Calculations on amorphous Ir35Ti65 (melt-quenched) with PBEsol (remark: a learned potential made the glass) yield a shortest Ir–Ir distance of 2.59 angstrom, a shortest d(Ir–Ti) of 2.36 angstrom and a shortest Ti–Ti distance of 2.51 angstrom.